Computed values

(2×1)-reconstructed Si(100) surface with each dimer atom capped by a single H, etch step H2O2(g) → H2O (near the surface, with no covalent bond to it) + O (on the site's neighbour Si and a further Si), with the surface's Si-Si and As-Si parted (the first reaction of H2O2 near the Si-Si back bond of (*Si)2(*SiH)SiH; doped with As; As in place of a subsurface Si, two bonds from the site), simulation box with 1.18 nm² in-plane area by r2SCAN+rVV10 (remark: a state is metallic, and so sensitive to the k-mesh) => TS bond distance of the O–O bond cleaved in the reaction 1.61 Å, lower bound on the magnitude of the TS imaginary frequency 710 cm-1